First-principles data

RPBE gives the (11-20) surface of NaFeO2 (R-3m) (8.6 Å film) a net moment of 0.47 μB/atom.

PBEsol predicts that a (11-20)-oriented surface of CeNiAs (P63/mmc, hexagonal) (film 8.1 angstroms in thickness) has a net moment of 0.27 μB/atom.

vdW-DF-cx predicts that FePtNi2 (Pmmm, orthorhombic) has a net moment of 1.07 μB/atom.

optB88-vdW predicts that delafossite AgCrO2 (remark: not the ground state) has a net moment of 0.75 μB/atom.

PBE predicts that a (110) film of NiZn (about 8 Å thick, with Pt for the outermost Zn) (remark: doubtful) has a net moment of 0.10 μB/atom.

PBE predicts that a (100)-oriented surface of MoMn (Cmmm, orthorhombic) (film 7.8 angstroms in thickness) has a net moment of 1.00 μB/atom.

r2SCAN gives the (100) surface of SrFe2As2 (I4/mmm) (6.0 Å film) a net moment of 1.09 μB/atom.

PBE gives a (110)-oriented surface of MnCo2Au (Pmm2, orthorhombic) (film 8.6 angstroms in thickness) a net moment of 1.82 μB/atom.

PBEsol predicts that a (0001)-oriented surface of D019 Fe3Ge (P63/mmc, hexagonal) (film 6.2 angstroms in thickness) has a net moment of 1.67 μB/atom.

PBE predicts that Nb2CrFe (P4/mmm, tetragonal) has a net moment of 0.07 μB/atom.

PBE+D3(BJ) gives a freestanding sheet of HfVSe4 (P2/m, monoclinic) (2 monolayers) a net moment of 0.19 μB/atom.

PBE predicts that CoIr (P4/mmm) has a net moment of 0.63 μB/atom.